Computed values

TiCo$_2$Al$_2$ (space group I4/mmm, #139), Nb on the Ti site, substitution level 1/5 by PBEsol → lattice constant a 2.767 Å, lattice constant c 17.02 Å, mean distance from the doped site to its 12 nearest neighbours 2.817 Å, change in volume per atom 0.293 %
Ag$_4$CdGe$_2$S$_7$ (space group Cc, #9), Bi on the Ge site (site 1 of 2), substitution level 1/4 by r2SCAN → lattice constant a 18.13 Å, lattice constant b 6.856 Å, lattice constant c 10.52 Å, mean distance from the doped site to its 4 nearest neighbours 2.655 Å, change in volume per atom 2.812 %
Zr$_2$Si (space group I4/mcm, #140), Sn on the Si site, substitution level 1/8 by r2SCAN → lattice constant a 6.672 Å, lattice constant c 5.350 Å, mean distance from the doped site to its 10 nearest neighbours 2.886 Å, change in volume per atom 2.304 %
Zr$_2$Ge (space group I4/mcm, #140) by r2SCAN → lattice constant a 6.667 Å, lattice constant c 5.405 Å, density 7.051 g/cm³, mean distance to the nearest neighbour 2.806 Å, mean distance from Zr to its 15 nearest neighbours 3.248 Å
Sc$_4$PdNi$_2$Zn (space group R$\bar{3}$m, #166), Mn on the Sc site (next to 4 Ni, 1 Pd and 3 Zn), substitution level 1/16 by r2SCAN → lattice constant a 4.544 Å, lattice constant c 22.39 Å, mean distance from the doped site to its 8 nearest neighbours 2.729 Å, change in volume per atom -1.229 %
RuAgF6 (space group P-31c), Fe substituting for Ru, 1 in 6 by r2SCAN → lattice constant a 5.166 Å, lattice constant c 10.04 Å, mean distance from the doped site to its 6 nearest neighbours 1.805 Å, change in volume per atom -1.319 %
Ti6TaCo5 (space group Immm) by PBEsol → lattice constant a 4.202 Å, lattice constant b 6.029 Å, lattice constant c 12.60 Å, density 7.940 g/cm³, mean distance to the nearest neighbour 2.528 Å, shortest distance between two atoms 2.495 Å
Mg$_6$LaCu$_2$ (space group P4/mmm, #123), Au on the Mg site (site 2 of 3), substitution level 1/24 by r2SCAN → lattice constant a 4.292 Å, lattice constant c 10.44 Å, mean distance from the doped site to its 12 nearest neighbours 3.042 Å, change in volume per atom -1.757 %
Pt4Pd3 (space group Immm) by r2SCAN → lattice constant a 2.760 Å, lattice constant b 3.939 Å, lattice constant c 19.45 Å, density 17.27 g/cm³, mean distance to the nearest neighbour 2.760 Å, shortest distance between two atoms 2.760 Å
SiN$_2$ (space group Pa$\bar{3}$, #205), As on the Si site, substitution level 1/8 by r2SCAN → lattice constant a 4.500 Å, mean distance from the doped site to its 6 nearest neighbours 2.044 Å, change in volume per atom 4.058 %
Ni$_3$InC (space group R$\bar{3}$m, #166), N on the C site, substitution level 1/7 by r2SCAN → lattice constant a 5.429 Å, lattice constant c 6.644 Å, mean distance from the doped site to its 6 nearest neighbours 1.926 Å, change in volume per atom 0.036 %
InAlPSb (space group P3m1, #156), Zn on the Al site, substitution level 1/9 by r2SCAN → lattice constant a 4.243 Å, lattice constant c 7.027 Å, mean distance from the doped site to its 4 nearest neighbours 2.549 Å, change in volume per atom -0.426 %
Nb$_2$CP MAX phase by r2SCAN → lattice constant a 3.304 Å, lattice constant c 11.54 Å, density 6.964 g/cm³, mean distance to the nearest neighbour 2.315 Å, shortest distance between two atoms 2.227 Å [measured: a = 3.28, c = 11.5 Å, density 7.09 g/cm³ (theoretical density from lattice parameters)]
Rb$_2$CoI$_4$ (space group P2$_1$/m, #11) by r2SCAN → lattice constant a 7.755 Å, lattice constant b 8.163 Å, lattice constant c 10.37 Å
Zr$_6$SiSb$_2$ (space group P$\bar{6}$2m, #189) by r2SCAN → lattice constant a 7.562 Å, lattice constant c 3.950 Å, density 6.951 g/cm³, mean distance to the nearest neighbour 2.844 Å, shortest distance between two atoms 2.689 Å
NaLiTe (space group P$\bar{6}$2m, #189), As on the Te site (next to 6 Li and 3 Na), substitution level 1/9 by r2SCAN → lattice constant a 7.427 Å, lattice constant c 4.544 Å, mean distance from the doped site to its 9 nearest neighbours 2.918 Å, change in volume per atom -1.925 %